Simulation summary

We ran rev-vdW-DF2 on an ordered monolayer of the amine C6H7N (R-NH2 → RNH2*, R = phenyl) on α-Al$_2$O$_3$ (surface orientation (0001), no adsorbates) (coverage 3.41 molecules nm⁻², 2 per surface cell) (remark: this kind of calculation missed its lab check; such tilts were far too large) and found that its mean tilt of the tails from the surface normal is 50 degrees.

We ran rev-vdW-DF2 on an ordered monolayer of the sulfonic acid C12H26O3S (R-SO3H → RSO3* + H*, R = dodecyl, H* on a surface anion) on clean (-111) surface of monoclinic ZrO$_2$ (coverage 4.51 molecules nm⁻², 2 per surface cell) (remark: this kind of calculation missed its lab check; such tilts were far too large) and found that its mean tilt of the tails from the surface normal is 39 degrees.

When an ordered monolayer of the aminosilane C16H34F3NSi (O-H* + R-SiMe2(NMe2) → O-SiMe2R* + HNMe2, R = 12,12,12-trifluorododecyl) on silanol-terminated (101) alpha-cristobalite SiO$_2$ with 4.9 Q³ Si-OH sites per nm² (coverage 2.45 molecules nm⁻², 2 per surface cell) is calculated with rev-vdW-DF2 (remark: this kind of calculation missed its lab check; such tilts were far too large), the mean tilt of the tails from the surface normal is 61.5 degrees.

When an ordered monolayer of the phosphonic acid C6H7O3P (R-PO(OH)2 → RPO3* + H2, R = phenyl) on bare W(110) (4.04 molecules per nm², 2 per cell) is calculated with rev-vdW-DF2 (remark: this kind of calculation missed its lab check; such tilts were far too large), the mean tilt of the tails from the surface normal is 5.5 degrees.

When an ordered monolayer of the alcohol C12H26O (R-OH → RO* + H*, R = dodecyl, H* on a surface anion) on bare monoclinic WO3(001) (3.69 molecules per nm², 2 per cell) is calculated with rev-vdW-DF2 (remark: this kind of calculation missed its lab check; such tilts were far too large; protons moved, so the layer isn't quite the equation's product), the mean tilt of the tails from the surface normal is 50 degrees.

We ran rev-vdW-DF2 on an ordered monolayer of the thiol C11H24S (R-SH → RS* + ½ H2, R = undecyl) on unfunctionalized TiN(100) (coverage 4.48 molecules nm⁻², 2 per surface cell) (remark: this kind of calculation missed its lab check; such tilts were far too large) and found that its mean tilt of the tails from the surface normal is 40.5 degrees.

When an ordered monolayer of the thiol C12H26S (R-SH → RS* + H*, R = dodecyl, H* on a surface anion) on bare wurtzite ZnO(10-10) (coverage 3.98 molecules nm⁻², 2 per surface cell) is calculated with rev-vdW-DF2 (remark: this kind of calculation missed its lab check; such tilts were far too large), the mean tilt of the tails from the surface normal is 46.5 degrees.

We ran rev-vdW-DF2 on an ordered monolayer of the phosphonic acid C10H6F17O3P (R-PO(OH)2 → RPO3H* + H*, R = 1H,1H,2H,2H-perfluorodecyl, H* on a surface anion) on unfunctionalized Cu$_2$O(111) (coverage 2.15 molecules nm⁻², 2 per surface cell) (remark: this kind of calculation missed its lab check; such tilts were far too large; a non-stoichiometric surface may be more stable; a proton has passed between the heads, so the equation gives their average form; includes a rearrangement of the surface) and found that its mean tilt of the tails from the surface normal is 59 degrees.

When an ordered monolayer of the carboxylic acid C5H10O2 (R-COOH → RCOO* + H*, R = butyl, H* on a surface anion) on bare monoclinic HfO2(-111) (4.58 molecules per nm², 2 per cell) is calculated with rev-vdW-DF2 (remark: this kind of calculation missed its lab check; such tilts were far too large), the mean tilt of the tails from the surface normal is 51.5 degrees.

When an ordered monolayer of the carboxylic acid C9H18O2 (R-COOH → RCOO* + ½ H2, R = octyl) on clean molybdenum (110) surface (coverage 4.09 molecules nm⁻², 2 per surface cell) is calculated with rev-vdW-DF2 (remark: this kind of calculation missed its lab check; such tilts were far too large; a carboxylate has bent over, and binds through its carbon too), the mean tilt of the tails from the surface normal is 46 degrees.

We ran rev-vdW-DF2 on an ordered monolayer of the carboxylic acid C9H18O2 (R-COOH → RCOO* + ½ H2, R = octyl) on clean cobalt (0001) surface (coverage 5.44 molecules nm⁻², 2 per surface cell) (remark: this kind of calculation missed its lab check; such tilts were far too large) and found that its mean tilt of the tails from the surface normal is 23 degrees.

When an ordered monolayer of the carboxylic acid C7H6O2 (R-COOH → RCOO* + ½ H2, R = phenyl) on clean ruthenium (0001) surface (coverage 4.54 molecules nm⁻², 2 per surface cell) is calculated with rev-vdW-DF2 (remark: this kind of calculation missed its lab check; such tilts were far too large), the mean tilt of the tails from the surface normal is 8.5 degrees.